Formula & Space group & Method & Calculated band gap [eV] \\
\hline
Al$_7$Se$_{10}$ & R32 & HSEsol & 2.97 \\